First-principles data

DFT (r2SCAN) gives La2Pt4Y3 (#14) a first-neighbor distance r(Y–Pt) of 2.86 Å, a minimum Pt–Pt interatomic distance of 2.87 Å and a first-neighbor distance r(La–Pt) of 3.02 Å.